We ran DFT-r2SCAN on Dy2SrO4 [Pnma] (at 300 K) and found that its median group velocity of heat-carrying phonons along the direction of lowest thermal conductivity is 1.9 km s⁻¹ and its median relaxation time of heat-carrying phonons along the lowest-κ direction is 15 ps. When VBi4Te7 [P-3m1] (at 300 K) is calculated with r2SCAN+rVV10, the median heat-carrier speed in the most thermally conductive direction is 1.0 km s⁻¹ and the median heat-carrier lifetime in the most thermally conductive direction is 17 ps. When MnKPO3F3 [P21/c] (at 300 K) is calculated with r2SCAN+U, the median heat-carrier speed in the most thermally conductive direction is 1.9 km s⁻¹ and the median heat-carrier lifetime in the most thermally conductive direction is 2.3 ps. We ran r2SCAN+U on PdMnAsO6 [C2/c] (at 600 K) and found that its median group velocity of heat-carrying phonons along the direction of lowest thermal conductivity is 1.8 km s⁻¹ and its median relaxation time of heat-carrying phonons along the lowest-κ direction is 4.0 ps. When Ga2Al2GeO8 [C2/m] (at 300 K) is calculated with DFT-r2SCAN, the median heat-carrier speed in the most thermally conductive direction is 3.4 km s⁻¹ and the median heat-carrier lifetime in the most thermally conductive direction is 8.3 ps. When Mn3Ag2S6 [C2/m] (at 300 K) is calculated with DFT-r2SCAN, the median group velocity of heat-carrying phonons along the direction of lowest thermal conductivity is 0.96 km s⁻¹ and the median relaxation time of heat-carrying phonons along the lowest-κ direction is 0.97 ps. When KCrS2 [R-3m] (at 300 K) is calculated with DFT-r2SCAN, the median group velocity of heat-carrying phonons along the direction of lowest thermal conductivity is 1.9 km s⁻¹ and the median relaxation time of heat-carrying phonons along the lowest-κ direction is 9.5 ps. We ran DFT-r2SCAN on AlNb4C3 MAX phase (at 300 K) and found that its median group velocity of heat-carrying phonons along the direction of lowest thermal conductivity is 1.6 km s⁻¹ and its median relaxation time of heat-carrying phonons along the lowest-κ direction is 31 ps.